Within r2SCAN, Fe13Pt3 (Amm2) is found to have a bulk modulus of 192 GPa. K-phase YSiO2N (C2/c) was studied in r2SCAN, where its bulk modulus equals 126 GPa. manganese tellurite (MnTeO3) (Pnma) was studied in r²SCAN+U, where its bulk modulus equals 86 GPa. Within r2SCAN, Ta3GaC (Cmcm) is found to have a bulk modulus of 234 GPa. ScSbTe3 (R3m) was studied in r2SCAN, where its bulk modulus equals 25 GPa. AgSbTe (C2/m) was studied in r²SCAN+rVV10, where its bulk modulus equals 36 GPa. Mg2RuO4 (P4122) was studied in r2SCAN, where its bulk modulus equals 163 GPa. Within r2SCAN, BaAg2In5 (Immm) is found to have a bulk modulus of 50 GPa. HgCd3Te4 (P-43m) was studied in r²SCAN+rVV10, where its bulk modulus equals 43 GPa. Ti8Nb2Os (C2/m) was studied in r2SCAN, where its bulk modulus equals 135 GPa. GeAs4Se8 (F-43m) was studied in r²SCAN+rVV10, where its bulk modulus equals 40 GPa. Fe6CoGe (R-3m) was studied in r2SCAN, where its bulk modulus equals 178 GPa. Th3NiSi2 (Pnma) was studied in r2SCAN, where its bulk modulus equals 88 GPa. Within r2SCAN, BaCa2P2 (P-3m1) is found to have a bulk modulus of 42 GPa. Heusler Rh2MnSn was studied in r2SCAN, where its bulk modulus equals 187 GPa. LaTh2Si6 (P6/mmm) was studied in r2SCAN, where its bulk modulus equals 104 GPa.